Calculated properties

compound  system  method  remark  result
rupture of the silicon–carbon bond of the low-k organosilicate model compound Si(OH)3-CH3 by HF in an aqueous medium  1 explicit waters beyond the reactants, c(etchant) = 1 mol/L, associative  DLPNO-CCSD(T)/CBS//B3LYP-D4 plus ωB97M-V/SMD solvation  this method missed its lab check; the change with temperature is unreliable  base-10 logarithm of the per-bond Eyring rate in s⁻¹ at 80 °C and an etchant concentration of 1 mol L⁻¹ -14.4
reaction of the HF2⁻ anion with TiF3–OTi(OH)3 (model compound for TiO2) that cleaves the Ti–O linkage in water  with 3 extra explicit water molecules and 1 M etchant, route where the new group first attaches to the metal  PBE0-D3(BJ)/SMD//B3LYP-D4  this method missed its lab check; the change with temperature is unreliable; the metal has fewer neighbors than in many solids, so may react far more easily than its film; the metal may hold too few waters; ωB97M-V's barriers on metals are below measured ones; forms with a further bridge, which can be much lower, were left out  base-10 logarithm of the per-bond Eyring rate in s⁻¹ at 80 °C and an etchant concentration of 1 mol L⁻¹ 5.8
the aqueous cleavage of the Si-O bond of SiH(SiH3)2-OH (a cluster model of silicon) by water  3 further explicit waters, in pure water, associative path  DLPNO-CCSD(T)/CBS//B3LYP-D4 plus ωB97M-V/SMD solvation  this method missed its lab check; the change with temperature is unreliable  log10 of the Eyring rate constant per bond (s⁻¹) in pure water at 80 °C -4.4; log10 of the Eyring rate constant per bond (s⁻¹) in pure water at 160 °C -2.9
Si–O bond cleavage in Si(OH)F2-OSi(OH)3 (a cluster model of SiO2) by aqueous F⁻ in the presence of NH4⁺  microsolvated by 3 additional H2O, c(preassociated etchant) = 1 mol/L, associative path  r2SCAN-D4/SMD//B3LYP-D4  this method missed its lab check; the change with temperature is unreliable  lg(k/s⁻¹) per bond from Eyring theory at 80 °C and c(preassociated etchant) = 1 mol/L 4.7
Si-Cl cleavage in Si(SiH3)3-Cl by F⁻ (halogen-etched Si cluster model, aqueous)  microsolvated by 3 extra waters, 1 mol/L etchant, associative route  PBE0-D3(BJ)/SMD//B3LYP-D4  this method missed its lab check; the change with temperature is unreliable; rough, as its top isn't a saddle  base-10 logarithm of the per-bond Eyring rate in s⁻¹ at 80 °C and an etchant concentration of 1 mol L⁻¹ 6.1
reaction of the OH⁻ anion with Si(OH)F2–OSiH3 (model compound for SiO2) that cleaves the Si–O linkage in water  1 explicit waters beyond the reactants, c(etchant) = 1 mol/L, associative  r2SCAN-D4/SMD//B3LYP-D4  this method missed its lab check; the change with temperature is unreliable; with so few waters the barrier may be far off  base-10 logarithm of the per-bond Eyring rate in s⁻¹ at 80 °C and an etchant concentration of 1 mol L⁻¹ 4.7
aqueous cleavage of the Ti-N bond of Ti(NH2)3-NHTi(NH2)3 (a cluster model of a nitrogen-rich nitride of Ti) by OH⁻  3 extra explicit H2O, [etchant] = 1 M, hydrolysis pathway  LC-ωPBE-D3(BJ)/SMD//B3LYP-D4  this method missed its lab check; the metal has fewer neighbors than in many solids, so may react far more easily than its film; the metal may hold too few waters; ωB97M-V's barriers on metals are below measured ones; forms with a further bridge, which can be much lower, were left out  base-10 logarithm of the per-bond Eyring rate in s⁻¹ at 25 °C and an etchant concentration of 1 mol L⁻¹ 7.3
water-induced Si–C bond rupture in a low-κ organosilicate modeled as a SiF3-CH3 cluster in aqueous solution  associative path, 1 extra explicit water, pure water  DLPNO-CCSD(T)/CBS//B3LYP-D4 plus ωB97M-V/SMD solvation  this method missed its lab check; the change with temperature is unreliable  log10 of the Eyring rate constant per bond (s⁻¹) in pure water at 80 °C -14.8; log10 of the Eyring rate constant per bond (s⁻¹) in pure water at 160 °C -11.2
oxidation of the Ge–Ge bond in the germanium cluster model Ge(GeH3)2(OH)–GeH3 by ClO⁻ in aqueous solution  oxidation in a single elementary step, 1 molar etchant, 3 more waters included explicitly  ωB97M-V/C-PCM//B3LYP-D4  this method missed its lab check; the change with temperature is unreliable; only the oxidant's O transfer was searched, and its Cl transfer may be much faster; ωB97M-V's barriers for Ge and SiGe are far above those from measured etch rates  base-10 logarithm of the per-bond Eyring rate in s⁻¹ at 80 °C and an etchant concentration of 1 mol L⁻¹ -1.2
reaction of the HF2⁻ anion with MoO2(OH)–OMoO2OH (model compound for MoO3) that cleaves the Mo–O linkage in water  with 3 extra explicit water molecules and 1 M etchant, route where the new group first attaches to the metal  LC-ωPBE-D3(BJ)/SMD//B3LYP-D4  this method missed its lab check; the change with temperature is unreliable; a lower path may exist; the metal has fewer neighbors than in many solids, so may react far more easily than its film; the metal may hold too few waters; ωB97M-V's barriers on metals are below measured ones; forms with a further bridge, which can be much lower, were left out  base-10 logarithm of the per-bond Eyring rate in s⁻¹ at 80 °C and an etchant concentration of 1 mol L⁻¹ 9.1
F⁻-induced cleavage of the Si-C bond of SiF3-CH2F in water (cluster model of an as-deposited or plasma-treated low-k film)  microsolvated by 3 extra waters, 1 mol/L etchant, associative route  r2SCAN-D4/SMD//B3LYP-D4  this method missed its lab check; the change with temperature is unreliable  base-10 logarithm of the per-bond Eyring rate in s⁻¹ at 80 °C and an etchant concentration of 1 mol L⁻¹ -3.0
the aqueous cleavage of the Ge-O bond of Ge(OH)3-OSiH3 (a cluster model of SiGe's oxide) by water  2 further explicit waters, in pure water, associative path  LC-ωPBE-D3(BJ)/SMD//B3LYP-D4  this method missed its lab check; the change with temperature is unreliable  log10 of the Eyring rate constant per bond (s⁻¹) in pure water at 80 °C 1.6; log10 of the Eyring rate constant per bond (s⁻¹) in pure water at 160 °C 1.7